Simulation summary

With ωB97X-D3(BJ), we obtain for gaseous GeH3I (name: iodogermane) a zero-point energy of 0.661 eV, a lowest harmonic wavenumber of 271 cm-1 and a highest harmonic wavenumber of 2217 cm-1.
With ωB97X-D3(BJ), we obtain for gaseous Ga(allyl)2⁻ (singlet, anion of: bis(allyl)gallium) a zero-point energy of 3.740 eV.
With ωB97X-D3(BJ), we obtain for gaseous Hf(EtCp)(NMe2)⁻ (doublet, anion of: (dimethylamido)(ethylcyclopentadienyl)hafnium) a zero-point energy of 5.981 eV.
Calculations on gaseous C2N2⁻ (doublet, anion of: cyanogen) with ωB97X-D3(BJ) yield a zero-point energy of 0.347 eV.
With ωB97X-D3(BJ), we obtain for gaseous BHMe2 (name: dimethylborane) a zero-point energy of 2.312 eV.
With ωB97X-D3(BJ), we obtain for gaseous BMe2I (name: iododimethylborane) a zero-point energy of 2.118 eV.
Calculations on gaseous AlFBr⁺ (singlet, cation of: bromofluoroaluminium) with ωB97X-D3(BJ) yield a zero-point energy of 0.109 eV.
With ωB97X-D3(BJ), we obtain for gaseous GeCl(NH2) (name: amidochlorogermanium) a zero-point energy of 0.737 eV, a lowest harmonic wavenumber of 221 cm-1 and a highest harmonic wavenumber of 3704 cm-1.